Simulation summary

Compound & Space group & System & Method & Remark & Result \\
\hline
4H-SiC & P63mc & C on Si's site next to Ga on Si's site, 4H polytype, charge -1, on the Si site with 4 C at 1.89 to 1.90 Å and the Si site with 4 C at 1.88 to 1.89 Å, atom: Ga with 4 C at 1.98 to 2.03 Å, part of the defect & HSE06 ΔSCF on r2SCAN geometries & such values missed their lab check, which had only other elements & core-level Ga 2p binding-energy shift (relative to Ga on Si's site at charge -1) -0.03 eV \\
GaAlSb2 & P-4m2 & Ni on Al's site, an ordered alloy & hybrid DFT (HSE06) & spin-orbit coupling matters here, and is left out; may be too deep; less sure for a partly filled d or f shell; this method missed its lab check & transition level above valence band (0/-1) 0.19 eV; transition level below conduction band (0/-1) 0.90 eV \\
NbSi$_{2}$ & P6$_{2}$22, hexagonal & Au$_{Si}$ center, element-rich limits at μ$_{i}$ = μ$_{i}$(pure element) or where a vacancy formation energy reaches zero, other compounds neglected & optB86b-vdW on r2SCAN geometries & not checked against measurements & solution energy (Nb-rich, Au from bulk Au) 0.78 eV; solution energy (Si-rich, Au from bulk Au) 1.58 eV \\
hexagonal La$_{2}$O$_{3}$ & - & Al$_{La}$-Y$_{La}$, charge 0, C1 but nearly Cs symmetry, local vibrational mode: the highest of 4, mainly a stretch of O-Al & DFT (r2SCAN) & - & share of the mode's kinetic energy (on the defect's Al) 0.43; share of the mode's kinetic energy (on an O 1.78 Å from the defect's Al) 0.39; share of the mode's kinetic energy (on an O 1.80 Å from the defect's Al, the higher in share of 2 such) 0.04; share of the mode's kinetic energy (on an O 1.80 Å from the defect's Al, the lower in share of 2 such) 0.04; share of the mode's kinetic energy (on an O 1.81 Å from the defect's Al) 0.04; angle of the motion from the c axis (for the defect's Al) 65 degrees \\